Simulation summary

Formula & Case & Method & Result \\
\hline
monoclinic (P21/c) ZrO2 with Ga on 9.38% of the cation sites and V on 9.38% of the cation sites & stress-free, one quasi-random Zr26Ga3V3O64 cell & r2SCAN+rVV10 & mean net Bader charge of Ga 2.01 e; mean net Bader charge of Zr 2.68 e; mean net Bader charge of V 2.36 e; mean net Bader charge of O -1.29 e \\
(Mg, Sn) co-doped layered hexagonal GaN with 16.7% Mg and 16.7% Sn on the cation sites, layers held flat & stress-free, one quasi-random Ga32Mg8Sn8N48 cell & r2SCAN+rVV10 & mean net Bader charge of Ga 1.69 e; mean net Bader charge of Mg 1.71 e; mean net Bader charge of Sn 2.12 e; mean net Bader charge of N -1.76 e \\
Be and Zr co-doped wurtzite GaN (4.17% and 4.17% of cation sites, respectively) & stress-free, one quasi-random Ga44Be2Zr2N48 cell & r2SCAN+rVV10 & mean net Bader charge of Ga 1.66 e; mean net Bader charge of Be 1.73 e; mean net Bader charge of Zr 2.31 e; mean net Bader charge of N -1.69 e \\
zinc blende GaN with Sr on 8.33% of the cation sites and Ge on 8.33% of the cation sites & stress-free, one quasi-random Ga40Sr4Ge4N48 cell & r2SCAN+rVV10 & mean net Bader charge of Ga 1.64 e; mean net Bader charge of Ge 2.02 e; mean net Bader charge of Sr 1.44 e; mean net Bader charge of N -1.65 e \\